Relaxed structures from a DFT study of N on O's site near the interface of Al2O3 on Al0.25Ga0.75N(0001)

They can include metastable forms and reference structures, such as a clean host or a free molecule. Learned potentials proposed many of the starting structures, and made any amorphous part.

A periodic cell (Al71Ga56H4N76O78, charge +2, net moment 1 μB), relaxed in r2SCAN:
285
Lattice="11.4785 0 0 -0.4415 11.47 0 -0.3357 -0.4538 23.5157" pbc="T T T"
N 3.45 0.875 0.022
N 5.496 3.129 0.025
N 2.515 3.986 0.106
N 10.953 4.796 0.091
N 0.793 10.114 0.067
N 0.332 1.697 0.196
N 8.723 2.41 0.16
N 4.612 6.316 0.236
N 6.905 8.604 0.196
N 6.518 0.172 0.317
N 1.699 7.098 0.284
N 10.051 7.885 0.302
N 3.929 9.347 0.261
N 9.104 10.923 0.324
Al 5.125 1.424 0.742
Ga 2.156 2.172 0.735
Ga 7.254 3.61 0.654
Ga 10.463 3.005 0.774
Ga 4.285 4.461 0.777
Ga 1.264 5.254 0.808
Ga 6.396 6.837 0.802
Ga 2.547 10.632 0.784
Ga 10.939 11.354 0.815
Al 8.269 0.714 0.882
Ga 9.916 6.121 0.917
Al 3.431 7.611 0.87
Ga 0.381 8.412 0.878
Ga 8.646 9.111 0.905
Al 5.641 9.858 0.872
N 7.38 3.744 2.627
N 5.152 1.395 2.674
N 2.136 2.174 2.701
N 10.503 2.981 2.709
N 4.297 4.495 2.721
N 6.507 6.802 2.719
N 3.372 7.574 2.747
N 2.535 10.675 2.734
N 8.223 0.692 2.754
N 1.224 5.312 2.752
N 9.605 6.027 2.761
N 0.374 8.316 2.802
N 8.71 9.099 2.812
N 5.645 9.898 2.75
N 10.932 11.379 2.751
Al 6.488 0.189 3.35
Ga 8.717 2.483 3.348
Ga 5.617 3.197 3.319
Ga 7.804 5.503 3.346
Al 3.425 0.938 3.353
Ga 0.353 1.7 3.369
Ga 2.534 3.974 3.358
Ga 10.956 4.731 3.414
Ga 4.722 6.288 3.361
Al 1.666 7.053 3.396
Ga 10.054 7.85 3.422
Ga 6.937 8.594 3.415
Ga 3.854 9.375 3.37
Ga 0.794 10.133 3.419
Ga 9.148 10.906 3.403
N 6.511 0.183 5.241
N 3.394 0.902 5.259
N 0.302 1.727 5.315
N 8.771 2.486 5.297
N 5.64 3.22 5.265
N 2.533 3.982 5.298
N 10.919 4.712 5.346
N 7.805 5.549 5.285
N 4.787 6.319 5.304
N 1.653 7.039 5.281
N 10.025 7.844 5.344
N 3.83 9.392 5.308
N 9.161 10.844 5.345
N 6.98 8.564 5.352
N 0.815 10.132 5.352
Ga 8.273 0.687 5.929
Ga 5.168 1.434 5.907
Ga 7.407 3.738 5.919
Ga 4.313 4.509 5.894
Ga 9.594 6.03 5.931
Al 6.522 6.809 5.91
Ga 3.421 7.586 5.927
Al 8.722 9.095 5.943
Ga 5.623 9.873 5.925
Al 2.543 10.638 5.938
Ga 11.378 -0.077 5.973
Ga 2.089 2.195 5.956
Al 10.492 2.959 5.954
Ga 1.219 5.261 5.967
Ga 0.343 8.333 5.956
N 4.268 4.497 7.828
N 6.531 6.806 7.79
N 8.749 9.101 7.829
N 2.564 10.609 7.831
N -0.062 -0.049 7.921
N 8.282 0.71 7.88
N 5.158 1.449 7.85
N 2.055 2.23 7.925
N 10.494 2.907 7.856
N 7.437 3.703 7.863
N 1.249 5.228 7.93
N 9.614 6.015 7.861
N 3.43 7.624 7.871
N 0.346 8.318 7.893
N 5.582 9.875 7.866
Ga 5.627 3.238 8.441
Ga 4.756 6.3 8.417
Ga 6.959 8.617 8.443
Ga 6.5 0.194 8.502
Ga 3.395 0.923 8.513
Al 0.327 1.69 8.544
Al 8.746 2.45 8.464
Al 2.572 3.971 8.482
Ga 10.904 4.721 8.508
Ga 7.837 5.525 8.469
Ga 1.678 7.055 8.516
Ga 10.055 7.797 8.511
Al 3.853 9.379 8.479
Ga 0.806 10.1 8.544
Ga 9.19 10.888 8.504
N 8.778 2.466 10.345
N 4.768 6.278 10.334
N 5.607 3.272 10.375
N 2.655 3.98 10.389
N 7.815 5.536 10.411
N 6.94 8.691 10.373
N 3.854 9.412 10.375
N 9.214 10.885 10.446
N 6.461 0.201 10.46
N 3.372 0.89 10.481
N 0.305 1.682 10.49
N 10.88 4.697 10.475
N 1.694 7.029 10.485
N 10.064 7.761 10.453
N 0.853 10.049 10.506
Ga 7.409 3.717 10.91
Ga 1.238 5.2 10.889
Ga 5.129 1.512 11.023
Al 10.461 2.93 11.036
Al 4.384 4.562 10.984
Ga 6.505 6.859 10.954
Ga 3.495 7.595 10.98
Ga 8.748 9.108 10.994
Al 5.6 9.901 10.981
Ga 8.279 0.684 11.061
Ga 2.088 2.227 11.053
Ga 0.342 8.26 11.143
Al 2.555 10.602 11.116
Ga -0.061 -0.182 11.182
Ga 9.545 6.01 11.161
H 8.302 0.689 12.594
O 7.352 3.379 12.745
O 4.743 4.757 12.747
O 1.176 4.988 12.724
O 6.599 7.318 12.726
O 5.354 9.877 12.723
O 4.752 2.02 12.847
O 3.863 7.459 12.789
O 9.066 8.96 12.817
O 10.423 2.978 12.864
O 2.605 10.8 12.919
O 1.883 2.412 12.98
O 9.015 6.105 12.995
O 0.246 7.882 13.048
O -0.24 10.721 12.988
Al 8.158 7.642 13.541
Al 5.706 3.391 13.606
Al 0.54 3.542 13.641
Al 8.778 2.85 13.728
Al 5.325 8.264 13.687
Al 3.986 6.012 13.81
Al 0.862 6.381 13.776
Al 4.193 10.702 13.81
Al 10.575 9.191 13.928
Al 3.335 2.158 13.972
Al 1.145 11.161 14.183
O 8.683 1.279 14.598
O -0.339 5.402 14.624
O 2.409 6.149 14.687
O 5.545 0.383 14.8
O 4.142 3.537 14.839
Al 9.356 5.705 14.761
O 6.964 8.548 14.751
O 5.107 6.748 14.927
O 4.25 9.285 14.859
O 3.082 0.725 15.03
O 0.413 0.806 15.03
O 9.058 3.95 15.042
O 9.6 7.601 14.97
O 6.694 2.913 15.071
O 0.767 9.662 15.13
O 9.475 10.179 15.115
Al 10.145 0.432 15.229
Al 7.045 1.085 15.411
O 0.849 3.356 15.387
O 7.551 5.85 15.523
Al 7.993 9.544 15.833
Al 6.516 7.223 15.999
Al 7.532 4.132 16.141
Al 4.522 0.74 16.325
Al -0.097 4.742 16.322
O 7.269 11.016 16.404
Al 0.492 1.928 16.487
Al 2.371 6.329 16.456
Al 4.035 9.014 16.545
Al 4.363 3.864 16.563
O 2.522 8.082 16.745
O 10.273 1.283 16.754
O 9.776 5.709 16.815
Al 1.004 9.106 16.767
Al 9.646 7.489 16.85
O 6.148 1.347 17.015
O 0.782 6.073 16.987
O 7.995 8.175 16.981
O 3.848 2.277 17.153
O 5.947 4.419 17.177
O 5.322 7.939 17.227
O 3.327 5.114 17.337
O 10.823 8.749 17.292
O 3.948 10.654 17.283
O -0.21 3.401 17.545
O 8.497 3.719 17.664
Al 7.154 0.301 17.92
O 1.455 1.264 17.926
Al 9.6 2.377 17.947
O 1.583 9.779 18.365
Al 9.135 5.274 18.5
Al 2.939 2.074 18.599
O 8.477 1.109 18.666
Al 5.954 4.58 18.941
O 9.735 7.11 18.891
Al 5.093 7.602 18.951
Al 10.257 9.163 18.963
Al 1.487 -0.152 19.1
O 5.879 10.731 19.086
O -0.651 10.889 19.14
O 2.123 3.551 19.194
O 8.674 10.013 19.238
Al 4.06 10.579 19.189
Al 0.265 3.368 19.327
Al 3.002 5.186 19.261
O 3.758 8.734 19.28
O 3.323 0.514 19.42
O 4.735 5.93 19.365
O 1.755 6.533 19.41
O 10.574 2.043 19.467
O 10.647 4.84 19.515
O 7.55 5.162 19.522
Al 1.968 8.347 19.531
Al 9.846 0.372 19.552
Al -0.126 6.566 19.668
Al 7.087 9.648 19.744
O 5.05 3.387 19.809
O 6.514 8.036 19.829
O 0.132 8.411 19.936
O 1.544 -0.34 21.013
O 0.577 3.523 21.202
O 3.134 4.98 21.183
O 3.952 10.559 21.179
O 9.339 0.528 21.296
O 6.741 1.905 21.326
Al 7.742 5.052 21.306
O 3.405 2.151 21.425
O 2.04 8.6 21.355
Al 5.222 2.701 21.467
O 8.978 3.746 21.45
O -0.555 6.293 21.464
O 7.202 9.729 21.517
Al 3.135 0.362 21.564
N 8.059 6.849 21.608
O 4.808 7.588 21.62
O 10.058 9.234 21.615
Al 0.474 9.53 21.628
Al 2.27 3.517 21.741
Al 10.638 4.481 21.672
Al 8.375 2.009 21.779
Al 6.607 8.032 21.766
Al 4.454 5.864 21.911
Al 3.655 8.952 21.91
O 6.046 4.806 21.959
Al 9.738 7.493 21.973
Al 8.748 10.398 22.02
H -0.011 1.217 22.69
H 6.219 -0.293 22.807
H 1.326 6.674 22.779
N 6.994 4.948 23.265

A periodic cell (Al71Ga56H4N76O78, charge +2, net moment 1 μB), relaxed in r2SCAN:
285
Lattice="11.4785 0 0 -0.4415 11.47 0 -0.3357 -0.4538 23.5157" pbc="T T T"
N 3.488 0.896 0.017
N 5.577 3.18 0.047
N 2.53 4.003 0.118
N 10.949 4.798 0.117
N 7.845 5.504 0.088
N 0.798 10.103 0.071
N 0.35 1.688 0.208
N 8.72 2.4 0.17
N 4.711 6.295 0.208
N 6.91 8.604 0.212
N 6.531 0.171 0.333
N 1.735 7.088 0.282
N 10.044 7.851 0.329
N 3.942 9.339 0.262
N 9.108 10.926 0.34
Al 5.17 1.462 0.736
Ga 2.175 2.186 0.726
Ga 7.349 3.719 0.701
Ga 10.473 3.013 0.759
Ga 4.319 4.471 0.769
Ga 1.22 5.261 0.803
Ga 9.577 6.008 0.812
Ga 6.534 6.77 0.789
Al 3.485 7.58 0.848
Ga 2.559 10.633 0.765
Ga 10.95 11.346 0.814
Al 8.279 0.721 0.897
Ga 0.361 8.362 0.858
Ga 8.665 9.096 0.904
Al 5.655 9.849 0.876
N 5.167 1.4 2.686
N 2.148 2.176 2.704
N 10.509 2.977 2.718
N 7.395 3.732 2.702
N 4.311 4.497 2.731
N 6.518 6.806 2.747
N 3.394 7.567 2.738
N 2.546 10.677 2.729
N 8.235 0.69 2.781
N 1.237 5.311 2.759
N 9.61 6.022 2.77
N 0.391 8.315 2.8
N 8.722 9.099 2.827
N 5.654 9.903 2.766
N 10.941 11.379 2.763
Al 3.436 0.94 3.337
Ga 5.632 3.202 3.32
Ga 2.543 3.983 3.339
Ga 3.86 9.37 3.348
Al 6.497 0.193 3.352
Ga 0.362 1.706 3.353
Ga 8.732 2.482 3.361
Ga 10.949 4.756 3.377
Ga 7.83 5.513 3.356
Ga 4.747 6.291 3.351
Al 1.679 7.051 3.373
Ga 10.067 7.814 3.381
Ga 6.948 8.586 3.405
Ga 0.804 10.123 3.396
Ga 9.159 10.898 3.399
N 6.521 0.189 5.268
N 3.401 0.903 5.26
N 0.312 1.729 5.32
N 8.781 2.482 5.342
N 5.641 3.224 5.287
N 2.541 3.984 5.299
N 10.927 4.715 5.344
N 7.81 5.554 5.318
N 4.792 6.323 5.314
N 1.663 7.045 5.277
N 10.034 7.847 5.339
N 3.835 9.394 5.306
N 0.824 10.134 5.35
N 6.987 8.57 5.365
N 9.167 10.849 5.372
Ga 8.284 0.689 5.93
Ga 5.165 1.444 5.892
Ga 2.098 2.202 5.937
Al 10.512 2.97 5.94
Ga 7.408 3.75 5.907
Ga 4.314 4.519 5.882
Ga 1.223 5.265 5.941
Ga 9.606 6.034 5.911
Al 6.526 6.813 5.904
Ga 3.427 7.587 5.911
Ga 0.346 8.334 5.932
Al 8.732 9.087 5.925
Ga 5.627 9.866 5.902
Al 2.549 10.638 5.923
Ga -0.083 -0.073 5.951
N 4.27 4.506 7.831
N 6.532 6.819 7.801
N 8.754 9.097 7.836
N 2.568 10.614 7.833
N -0.05 -0.043 7.929
N 5.149 1.46 7.858
N 2.059 2.237 7.926
N 10.509 2.92 7.863
N 7.434 3.72 7.877
N 1.257 5.237 7.926
N 9.62 6.022 7.862
N 3.435 7.63 7.872
N 0.349 8.325 7.89
N 5.58 9.874 7.866
N 8.287 0.716 7.967
Ga 6.451 0.184 8.448
Al 8.763 2.506 8.416
Ga 5.62 3.253 8.428
Ga 4.757 6.306 8.412
Ga 6.959 8.62 8.438
Ga 3.383 0.93 8.507
Al 0.34 1.7 8.537
Al 2.575 3.98 8.471
Ga 10.92 4.743 8.492
Ga 7.843 5.547 8.457
Ga 1.684 7.062 8.497
Ga 10.067 7.792 8.504
Al 3.85 9.379 8.47
Ga 0.816 10.098 8.535
Ga 9.231 10.857 8.46
N 4.772 6.284 10.339
N 8.787 2.504 10.358
N 5.599 3.279 10.373
N 2.658 3.989 10.387
N 7.821 5.554 10.416
N 6.94 8.71 10.377
N 3.861 9.426 10.374
N 6.456 0.214 10.493
N 3.368 0.894 10.486
N 0.309 1.69 10.496
N 10.883 4.717 10.469
N 1.698 7.046 10.477
N 10.063 7.771 10.459
N 0.844 10.057 10.513
N 9.216 10.894 10.496
Ga 8.274 0.701 10.575
Ga 7.38 3.756 10.894
Ga 1.247 5.219 10.877
Ga 5.104 1.538 11.028
Al 10.496 2.961 11.031
Al 4.378 4.573 10.992
Ga 6.502 6.873 10.96
Ga 3.497 7.603 10.972
Ga 8.741 9.088 11.012
Al 5.593 9.894 11.003
Ga 2.094 2.246 11.066
Ga 0.345 8.261 11.141
Al 2.554 10.602 11.11
Ga -0.031 -0.16 11.205
Ga 9.55 6.018 11.178
O 7.332 3.343 12.721
O 1.191 5.016 12.707
O 6.611 7.345 12.727
O 5.362 9.922 12.747
O 4.739 4.744 12.766
O 3.889 7.49 12.775
O 9.056 8.969 12.835
O 4.75 1.999 12.851
O 10.423 3.018 12.85
O 2.581 10.763 12.912
O 1.889 2.443 12.988
O 9.006 6.085 13.018
O 0.236 7.878 13.044
O -0.281 10.754 13.02
H 8.615 0.451 13.479
Al 5.695 3.358 13.634
Al 8.164 7.633 13.569
Al 8.784 2.968 13.682
Al 0.544 3.608 13.666
Al 5.338 8.286 13.707
Al 4.001 6.045 13.795
Al 0.858 6.385 13.786
Al 4.15 10.703 13.839
Al 3.327 2.143 13.99
Al 10.582 9.147 13.967
O 8.779 1.113 14.169
Al 1.161 11.123 14.194
O -0.344 5.34 14.579
O 2.426 6.16 14.654
O 5.483 0.391 14.83
Al 9.359 5.705 14.82
O 6.97 8.567 14.762
O 4.232 3.457 14.872
O 5.122 6.766 14.911
O 4.25 9.285 14.873
O 3.077 0.673 15.002
O 9.614 7.602 14.98
O 0.5 0.789 15.075
O 6.831 2.813 15.057
O 9.063 3.924 15.065
O 0.726 9.623 15.119
O 9.457 10.187 15.108
Al 10.283 0.397 15.193
O 0.895 3.366 15.389
Al 6.902 1.067 15.519
O 7.53 5.829 15.516
Al 7.988 9.557 15.863
Al 6.514 7.222 16.018
Al 7.519 4.127 16.201
Al -0.095 4.748 16.33
Al 4.4 0.739 16.4
Al 2.361 6.356 16.425
O 7.281 11.099 16.352
O 10.169 1.442 16.55
Al 0.548 1.957 16.528
Al 4.322 3.845 16.613
Al 4.027 9.011 16.569
O 2.51 8.101 16.723
O 9.753 5.69 16.792
Al 0.98 9.102 16.787
O 0.733 6.171 16.853
Al 9.651 7.473 16.926
O 7.986 8.174 16.976
O 6.064 1.319 17.088
O 3.75 2.268 17.173
O 5.932 4.376 17.204
O 5.315 7.933 17.226
O 3.261 5.113 17.288
O 10.786 8.794 17.301
O 3.922 10.639 17.299
O -0.196 3.412 17.537
O 8.492 3.712 17.672
O 1.408 1.259 17.925
Al 9.611 2.391 17.923
Al 7.141 0.299 17.958
O 1.557 9.798 18.367
O 8.503 1.096 18.608
Al 9.087 5.249 18.57
Al 3.358 2.264 18.909
O 9.716 7.094 18.855
Al 5.9 4.542 19.042
Al 5.068 7.574 18.959
Al 10.263 9.213 18.989
Al 1.499 -0.079 19.079
O 5.883 10.693 19.076
O 2.12 3.573 19.212
O 8.655 10.017 19.195
Al 4.058 10.557 19.223
O -0.654 10.916 19.186
Al 0.285 3.348 19.332
Al 2.919 5.224 19.255
O 4.655 5.901 19.291
O 1.686 6.559 19.345
O 3.733 8.718 19.255
O 3.377 0.527 19.442
O 10.557 2.047 19.436
O 4.839 3.174 19.531
O 10.649 4.834 19.488
Al 1.933 8.364 19.533
Al 9.836 0.391 19.576
O 7.526 5.116 19.561
Al -0.174 6.565 19.697
Al 7.092 9.608 19.745
O 6.5 8.008 19.813
O 0.104 8.414 19.942
O 1.567 -0.328 21.013
O 6.714 1.969 21.23
O 0.538 3.506 21.211
O 3.04 5.039 21.169
O 3.96 10.532 21.18
O 9.288 0.525 21.293
O 2.027 8.599 21.347
O 3.405 2.205 21.394
O 5.777 4.648 21.433
Al 5.239 2.841 21.457
O 8.934 3.735 21.47
Al 7.574 4.993 21.509
O 10.872 6.282 21.462
O 7.197 9.709 21.509
Al 3.163 0.377 21.558
N 7.998 6.809 21.622
O 4.792 7.563 21.592
O 10.029 9.221 21.615
Al 0.464 9.542 21.636
Al 10.589 4.46 21.715
Al 8.33 2.023 21.791
Al 2.23 3.556 21.753
Al 6.584 8.016 21.785
Al 4.468 5.808 21.857
Al 3.648 8.926 21.913
Al 9.681 7.468 22.011
Al 8.731 10.393 22.037
H 0.007 1.212 22.701
H 6.233 -0.303 22.823
H 1.357 6.656 22.777

A periodic cell (Al71Ga56H4N76O78, charge +3), relaxed in r2SCAN:
285
Lattice="11.4785 0 0 -0.4415 11.47 0 -0.3357 -0.4538 23.5157" pbc="T T T"
N 3.45 0.884 0.023
N 5.498 3.147 0.022
N 2.513 3.991 0.104
N 10.945 4.799 0.093
N 0.792 10.12 0.069
N 0.328 1.701 0.198
N 8.721 2.416 0.163
N 4.604 6.323 0.236
N 6.899 8.615 0.213
N 6.515 0.183 0.32
N 1.694 7.103 0.286
N 10.051 7.894 0.322
N 3.926 9.354 0.261
N 9.101 10.927 0.329
Al 5.124 1.431 0.743
Ga 2.152 2.178 0.734
Ga 7.263 3.609 0.662
Ga 10.463 3.009 0.776
Ga 4.277 4.472 0.778
Ga 1.259 5.259 0.805
Ga 6.377 6.862 0.819
Ga 2.545 10.638 0.783
Ga 10.937 11.358 0.816
Al 8.268 0.717 0.883
Ga 9.909 6.125 0.919
Al 3.423 7.619 0.868
Ga 0.382 8.42 0.881
Ga 8.642 9.118 0.914
Al 5.634 9.873 0.872
N 7.379 3.753 2.63
N 5.15 1.403 2.675
N 2.132 2.18 2.702
N 10.501 2.986 2.712
N 4.294 4.501 2.722
N 6.501 6.81 2.731
N 3.369 7.58 2.748
N 2.533 10.68 2.736
N 8.221 0.699 2.758
N 1.221 5.316 2.752
N 9.601 6.031 2.765
N 0.371 8.322 2.808
N 8.707 9.105 2.822
N 5.641 9.906 2.753
N 10.93 11.384 2.755
Al 6.485 0.197 3.35
Ga 8.717 2.488 3.349
Ga 5.612 3.204 3.318
Ga 7.801 5.512 3.349
Al 3.422 0.944 3.351
Ga 0.352 1.704 3.369
Ga 2.53 3.979 3.356
Ga 10.954 4.735 3.415
Ga 4.715 6.294 3.364
Al 1.663 7.057 3.395
Ga 10.052 7.854 3.423
Ga 6.932 8.602 3.419
Ga 3.849 9.38 3.369
Ga 0.792 10.138 3.418
Ga 9.147 10.912 3.403
N 6.51 0.188 5.244
N 3.393 0.907 5.259
N 0.3 1.731 5.318
N 8.77 2.491 5.301
N 5.64 3.225 5.266
N 2.531 3.985 5.298
N 10.918 4.716 5.348
N 7.803 5.553 5.289
N 4.783 6.323 5.307
N 1.65 7.043 5.283
N 10.023 7.848 5.349
N 3.828 9.396 5.31
N 9.16 10.849 5.349
N 6.977 8.57 5.358
N 0.813 10.135 5.354
Ga 8.272 0.693 5.924
Ga 5.164 1.44 5.903
Ga 7.405 3.743 5.918
Ga 4.31 4.514 5.892
Ga 9.593 6.034 5.931
Al 6.519 6.813 5.91
Ga 3.418 7.59 5.926
Al 8.719 9.1 5.942
Ga 5.62 9.879 5.923
Al 2.541 10.643 5.938
Ga 11.377 -0.072 5.97
Ga 2.088 2.199 5.955
Al 10.492 2.964 5.954
Ga 1.217 5.264 5.967
Ga 0.341 8.337 5.956
N 5.16 1.449 7.849
N 4.269 4.497 7.826
N 6.531 6.806 7.792
N 8.751 9.1 7.834
N 2.565 10.609 7.832
N -0.059 -0.05 7.925
N 8.284 0.708 7.882
N 2.056 2.23 7.924
N 10.494 2.907 7.86
N 7.438 3.703 7.865
N 1.249 5.228 7.93
N 9.614 6.015 7.863
N 3.431 7.624 7.871
N 0.347 8.319 7.895
N 5.584 9.876 7.869
Ga 5.626 3.239 8.438
Ga 4.756 6.298 8.417
Ga 6.959 8.613 8.444
Ga 6.499 0.196 8.494
Ga 3.395 0.924 8.514
Al 0.332 1.692 8.547
Al 8.748 2.452 8.461
Al 2.573 3.97 8.482
Ga 10.907 4.722 8.509
Ga 7.837 5.525 8.47
Ga 1.68 7.053 8.516
Ga 10.058 7.794 8.513
Al 3.852 9.377 8.48
Ga 0.809 10.098 8.546
Ga 9.193 10.888 8.496
N 8.78 2.455 10.35
N 4.771 6.276 10.333
N 5.608 3.269 10.371
N 2.658 3.978 10.388
N 7.819 5.532 10.412
N 6.945 8.688 10.373
N 3.858 9.41 10.374
N 9.227 10.875 10.447
N 6.466 0.201 10.461
N 3.373 0.888 10.479
N 0.308 1.678 10.492
N 10.881 4.694 10.475
N 1.699 7.027 10.483
N 10.071 7.755 10.455
N 0.858 10.043 10.507
Ga 7.407 3.716 10.908
Ga 1.24 5.199 10.889
Ga 8.279 0.678 11.034
Ga 5.125 1.514 11.025
Al 10.466 2.927 11.041
Al 4.385 4.559 10.988
Ga 6.506 6.855 10.958
Ga 3.498 7.595 10.983
Ga 8.75 9.101 11
Al 5.602 9.897 10.985
Ga 2.091 2.227 11.06
Al 2.56 10.601 11.119
Ga -0.05 -0.182 11.19
Ga 9.548 6.004 11.17
Ga 0.348 8.257 11.15
H 8.341 0.599 12.583
O 7.353 3.359 12.736
O 4.752 4.755 12.747
O 1.186 4.989 12.72
O 6.606 7.318 12.724
O 5.359 9.879 12.723
O 4.749 2.017 12.842
O 3.872 7.459 12.787
O 9.074 8.951 12.815
O 10.422 2.98 12.863
O 2.607 10.794 12.918
O 1.882 2.413 12.98
O 9.017 6.096 12.998
O 0.253 7.875 13.046
O -0.237 10.715 12.986
Al 8.164 7.635 13.547
Al 5.705 3.382 13.608
Al 0.539 3.552 13.646
Al 8.778 2.861 13.729
Al 5.332 8.265 13.692
Al 3.996 6.012 13.81
Al 0.872 6.377 13.778
Al 4.193 10.7 13.812
Al 10.585 9.179 13.939
Al 3.331 2.153 13.972
Al 1.15 11.154 14.187
O 8.678 1.256 14.539
O -0.331 5.381 14.611
O 2.42 6.144 14.683
O 6.972 8.547 14.749
O 5.545 0.385 14.796
O 4.15 3.526 14.837
Al 9.366 5.699 14.768
O 5.116 6.749 14.925
O 4.256 9.283 14.859
O 3.083 0.715 15.026
O 0.413 0.798 15.025
O 9.063 3.944 15.048
O 9.615 7.597 14.964
O 6.711 2.905 15.062
O 0.763 9.651 15.125
O 9.476 10.175 15.107
Al 10.145 0.428 15.207
Al 7.047 1.079 15.405
O 0.861 3.35 15.387
O 7.558 5.849 15.521
Al 7.995 9.546 15.833
Al 6.523 7.223 16.002
Al 7.531 4.13 16.141
Al 4.525 0.737 16.325
Al -0.083 4.737 16.319
O 7.276 11.023 16.397
Al 0.484 1.924 16.479
Al 2.38 6.331 16.453
Al 4.041 9.014 16.546
Al 4.356 3.858 16.561
O 10.25 1.305 16.719
O 2.529 8.082 16.742
O 9.786 5.709 16.801
Al 9.655 7.491 16.847
Al 1.006 9.098 16.766
O 6.15 1.346 17.01
O 0.785 6.084 16.965
O 8.003 8.174 16.975
O 3.845 2.272 17.153
O 5.943 4.413 17.165
O 5.328 7.94 17.228
O 3.322 5.108 17.337
O 10.823 8.754 17.291
O 3.949 10.654 17.283
O -0.206 3.401 17.544
O 8.499 3.72 17.659
Al 7.153 0.299 17.919
O 1.442 1.25 17.912
Al 9.597 2.375 17.944
O 1.582 9.772 18.365
Al 9.143 5.276 18.482
Al 2.914 2.06 18.581
O 8.478 1.107 18.663
Al 5.949 4.587 18.926
O 9.738 7.108 18.88
Al 5.095 7.604 18.951
Al 10.253 9.162 18.962
Al 1.481 -0.161 19.098
O 5.879 10.727 19.086
O -0.657 10.888 19.136
O 2.122 3.542 19.198
O 8.67 10.01 19.246
Al 4.057 10.579 19.19
Al 0.26 3.37 19.329
Al 2.996 5.186 19.26
O 3.758 8.732 19.283
O 3.312 0.512 19.416
O 4.731 5.931 19.36
O 1.745 6.529 19.409
O 10.573 2.041 19.462
O 10.641 4.841 19.515
O 7.549 5.178 19.483
Al 1.965 8.343 19.534
Al 9.842 0.37 19.556
Al -0.133 6.569 19.68
O 5.086 3.403 19.834
O 6.518 8.029 19.832
Al 7.083 9.645 19.755
O 0.128 8.412 19.941
O 1.537 -0.347 21.013
O 0.572 3.527 21.204
O 3.14 4.978 21.181
Al 7.752 5.068 21.248
O 3.947 10.561 21.177
O 9.338 0.526 21.301
O 6.731 1.863 21.341
O 3.406 2.147 21.425
O 8.959 3.749 21.449
O 2.038 8.595 21.358
Al 5.22 2.674 21.461
O 10.91 6.293 21.47
O 7.202 9.717 21.527
Al 3.127 0.359 21.56
O 4.813 7.588 21.626
O 10.051 9.223 21.626
Al 0.468 9.522 21.628
Al 2.27 3.517 21.735
Al 10.629 4.482 21.674
N 8.048 6.82 21.656
Al 8.366 2.004 21.779
Al 6.616 8.016 21.773
Al 4.458 5.865 21.91
Al 3.655 8.953 21.906
O 6.09 4.836 21.99
Al 9.715 7.485 21.987
Al 8.747 10.394 22.023
H -0.017 1.22 22.692
H 6.218 -0.28 22.809
H 1.321 6.681 22.781
N 6.963 4.976 23.287
